DFT results

* RuIr3 in No. 194, Pd atom occupying an Ir lattice site (PdIr), 1 in 18: MACE-MPA-0 (machine-learned potential) substitution energy 0.57 eV
* Ba4SbS2 (110) in No. 63, 8.9 Å film: DFT (r2SCAN) (remark: doubtful: the gap is so narrow that the bands may be crossed or inverted) calculated band gap 0.09 eV
* MnCo2Ge in No. 225, Fe atom occupying a Co lattice site (FeCo), 1 in 16: DFT (PBEsol) lattice constant a 5.649 Å, mean distance from the doped site to its 8 nearest neighbours 2.439 Å, change in volume per atom -0.196 %
* Hg7STe6 in No. 119, Sb atom occupying a Hg lattice site (SbHg) (site 4 of 4), 1 in 14: PET-OMat-S (machine-learned potential) substitution energy 0.91 eV
* LuPo (110) in No. 225, 8.7 Å film: DFT (PBEsol) work function 3.54 eV
* ZrS2IBr in No. 2: TM (remark: doubtful: it includes the strain energy of another functional's geometry) formation energy -1.30 eV per atom
* HfNbIn (110) in No. 107, 17.5 Å film: r2SCAN+D3(BJ) density of states within about 0.2 eV of the Fermi level 1.201 states/eV per atom
* Ni2Au2In in No. 15, Hg atom occupying an Au lattice site (HgAu) (next to 2 Au, 2 In and 6 Ni), 1 in 12: mBEEF density of states within about 0.4 eV of the Fermi level 0.626 states/eV per atom
* β-MoGe2, Cd atom occupying a Ge lattice site (CdGe), 1 in 18: DFT (PBEsol) substitution energy 1.59 eV
* GaAlS3 (010) in No. 62, 5.3 Å film: DFT-LDA electron affinity 4.29 eV
* Sc4Ga2O in I4/mmm, (100) surface, 4.2 Å film: DFT (r2SCAN) electron affinity 2.88 eV
* CaPtAl in P-62m, (10-10) surface, 11.8 Å film: vdW-DF-C09 (remark: doubtful: it includes the strain energy of another functional's geometry) surface energy 1.40 J/m²
* FeNb2S6 in C2/m: DFT (PBEsol) density of states within about 0.4 eV of the Fermi level 0.387 states/eV per atom, spin polarisation near the Fermi level -52.13 %, largest spin moment on one atom 2.421 μB
* Cd2HgSe2Te (010) in No. 8, 4.4 Å film: DFT (PBEsol) ionization potential 5.47 eV
* NbW3S7Te in No. 156: GFN1-xTB (tight binding) density of states within about 0.4 eV of the Fermi level 0.276 states/eV per atom
* Ag5Al in No. 59, Zn atom occupying an Al lattice site (ZnAl), 1 in 4: DFT (PBEsol) density of states within about 0.4 eV of the Fermi level 0.293 states/eV per atom
* SrPo in Fm-3m: DFT (PBEsol) shear modulus (Hill average) 19.01 GPa, Young's modulus (Hill average) 47.58 GPa, elastic constant C11 77.29 GPa, elastic constant C12 9.23 GPa, elastic constant C44 12.60 GPa, Poisson's ratio (Hill average) 0.252
* Mg2CdZnSe4 in No. 121, I atom occupying a Se lattice site (ISe), 1 in 16: DFT (r2SCAN) lattice constant a 6.022 Å, lattice constant c 11.81 Å, mean distance from the doped site to its 4 nearest neighbours 2.947 Å, change in volume per atom 3.157 %
* NiPt, (001) film, about 8 Å thick: PBEsol+DMFT largest lasting moment of a d shell in the paramagnet 0.450 μB, largest instantaneous moment of a d shell 1.068 μB, mass enhancement of the quasiparticles 1.781
* LiVO2 in No. 141, neutral Li self-interstitial (Li(i)), 32-atom cell: r2SCAN+D3(BJ) density of states within about 0.4 eV of the Fermi level 0.377 states/eV per atom, net spin moment of the cell 0.001 μB, largest spin moment on one atom 1.652 μB
* MgGeO3 ilmenite, Er atom occupying a Mg lattice site (ErMg), 1 in 8: DFT (r2SCAN) (remark: doubtful) net spin moment of the cell 2.524 μB, largest spin moment on one atom 2.579 μB
* ZnSiO3 in No. 160: vdW-DF2 formation energy -2.09 eV per atom [lab value: ZnSiO3 (phase not stated): formation enthalpy = -1260 kJ/mol (298 K)]
* BaIn2Te4 in No. 125: hybrid DFT (HSE06) formation energy -0.95 eV per atom
* B2 CoGa in No. 221, Na atom occupying a Ga lattice site (NaGa), 1 in 16: WC density of states within about 0.4 eV of the Fermi level 0.538 states/eV per atom